Calculated properties

Task: estimate the r2SCAN meta-GGA result for tetragonal TaN in No. 109.
Answer: maximum e_33 over all directions 1.46 C/m², maximum longitudinal piezoelectric coefficient d_33* 2.5 pC/N, largest piezoelectric shear constant d 2.7 pC/N, magnitude of the piezoelectric charge constant under hydrostatic pressure 0.5 pC/N, largest longitudinal open-circuit electric field per unit uniaxial stress 14.5 mV m/N and maximum thickness-mode electromechanical coupling coefficient k_t² 1.8 %

Q: What does r2SCAN meta-GGA give for tetragonal Zn₃P₂S₈ in No. 118 (remark: signs depend on the cell's orientation)?
A: The linear EO (Pockels) coefficient r13 is -3.35 pm/V and the linear EO (Pockels) coefficient r51 is -3.30 pm/V.

Task: estimate the r2SCAN meta-GGA result for eta-AuSn₄ in No. 68.
Answer: ρ_a(300 K) 30 uOhm cm, b-axis resistivity at 300 K 33 uOhm cm and electrical resistivity along the c axis at 300 K 33 uOhm cm

Q: What does r²SCAN+rVV10 give for TlSe-type InGaTe₂ in No. 140 (remark: has imaginary modes; may be too low, without LO-TO splitting)?
A: The maximum phonon frequency is 227 cm-1.

Q: What does r2SCAN meta-GGA give for HgBeS2 in I-42d (at 600 K)?
A: The median MFP of heat-carrying phonons is 4.8 nm, the median v_g (heat carriers) is 2.0 km s⁻¹ and the median relaxation time of heat-carrying phonons is 3.8 ps.

Q: What does r²SCAN and r²SCAN+rVV10 give for tetragonal CdBe₄Te₅ in No. 119?
A: The static k value is 9.0.

Task: estimate the r²SCAN+rVV10 result for tetragonal AgCd₂GaSe₄ in No. 121.
Answer: single-axis rms displacement u_rms (Ag, 298 K) 0.185 Å, single-axis rms displacement u_rms (Cd, 298 K) 0.148 Å, single-axis rms displacement u_rms (Ga, 298 K) 0.117 Å and single-axis rms displacement u_rms (Se, 298 K) 0.127 Å

Q: What does HSE06 with spin–orbit coupling give for holes in podlesnoite (BaCa₂(CO₃)₂F₂)?
A: The thermopower S with 1e+18 carriers/cm³ at 300 K is 718 μV K⁻¹, the thermopower S with 1e+19 carriers/cm³ at 300 K is 520 μV K⁻¹, the thermopower S with 1e+20 carriers/cm³ at 300 K is 324 μV K⁻¹ and the thermopower S with 1e+21 carriers/cm³ at 300 K is 141 μV K⁻¹.